DFT results

With PBEsol, we obtain for tetragonal CsAgFCl [P4/mmm] an enthalpy of formation of -1.28 eV/atom.
Calculations on RuMoN2 [P-3m1] with MACE-MPA-0 (machine-learned potential) yield an enthalpy of formation of 0.10 eV/atom.
With PET-OMat-S (machine-learned potential), we obtain for tetragonal gold copper bismuth antimonide Au2Cu2BiSb [I4mm] an enthalpy of formation of -0.01 eV/atom.
Calculations on cubic Cd-Pt compound CdPt2 [Fd-3m] with PET-OMAD-S (machine-learned potential) yield an enthalpy of formation of -0.17 eV/atom.
Calculations on rhombohedral tungsten cobalt silicide WCo3Si4 [R3] with optB88-vdW (remark: doubtful: it includes the strain energy of another functional's geometry) yield an enthalpy of formation of -0.25 eV/atom.
With PBE+D3(BJ), we obtain for monoclinic HfZrSe3S3 [Pm] an enthalpy of formation of -1.21 eV/atom.
With PBE+D3(BJ), we obtain for Mo3VS8 [P-6m2] an enthalpy of formation of -1.01 eV/atom.
With LDA, we obtain for orthorhombic gallium aluminum nitride GaAl3N4 [Pmc2_1] (Pmc21 order with 33% unlike pairs) (remark: doubtful: it includes the strain energy of another functional's geometry) an enthalpy of formation of -1.52 eV/atom.
Calculations on monoclinic TaNbGe2Si2 [Cm] with rSCAN (remark: doubtful: it includes the strain energy of another functional's geometry) yield an enthalpy of formation of -0.28 eV/atom.
Calculations on monoclinic mercury zinc selenide HgZn5Se6 [Pm] with PET-OMat-S (machine-learned potential) yield an enthalpy of formation of -0.61 eV/atom.
Calculations on orthorhombic ZrTiO4 (zirconium titanate) [Pmc2_1] with PBE+rVV10L (remark: doubtful: it includes the strain energy of another functional's geometry) yield an enthalpy of formation of -3.18 eV/atom. Experiment gives ZrTiO4 (Pbcn) a formation enthalpy of -2024.1 kJ/mol (298 K).
Calculations on WMoS2Te2 [P-6m2] with rev-vdW-DF2 yield an enthalpy of formation of -0.46 eV/atom.
Calculations on cubic tin bismuth tantalum oxide Sn2BiTaO6 [Fm-3m] with LDA yield an enthalpy of formation of -1.77 eV/atom.
With PBE, we obtain for HfNiSi [F-43m] an enthalpy of formation of -0.78 eV/atom.
With optB88-vdW, we obtain for GeSi7 [P-43m] an enthalpy of formation of 0.01 eV/atom.
With PBE+D3(BJ), we obtain for PbSnO3 [Cmcm] an enthalpy of formation of -1.47 eV/atom.
Calculations on orthorhombic lithium tantalum niobium oxide Li2TaNbO6 [Pmm2] with SCAN (remark: doubtful: it includes the strain energy of another functional's geometry) yield an enthalpy of formation of -2.76 eV/atom.
With PBE, we obtain for W2Si [Ibam] an enthalpy of formation of -0.14 eV/atom.
Calculations on hexagonal manganese platinum germanide MnPtGe [P6_3/mmc] (spins ferromagnetic) with PBEsol (remark: doubtful: it includes the strain energy of another functional's geometry) yield an enthalpy of formation of -0.27 eV/atom.
Calculations on orthorhombic VPF [Cmmm] with PBEsol (remark: not the ground state) yield an enthalpy of formation of -1.17 eV/atom.
Calculations on trigonal MgZn5STe5 [P3m1] with PET-MAD-S 1.6 (machine-learned potential) yield an enthalpy of formation of -0.69 eV/atom.
With PET-MAD-S 1.6 (machine-learned potential), we obtain for hexagonal TaN (tantalum nitride) [P6_3/mmc] an enthalpy of formation of -1.08 eV/atom. In experiments on TaN (phase not stated), the formation enthalpy is -252 kJ/mol, or -1.31 eV/atom (298 K).
Calculations on rhombohedral scandium titanium bismuth oxide Sc2TiBiO6 [R3] with PBEsol yield an enthalpy of formation of -2.83 eV/atom.
Calculations on MoNi3 [Pmmn] with LDA (remark: doubtful: it includes the strain energy of another functional's geometry) yield an enthalpy of formation of -0.14 eV/atom.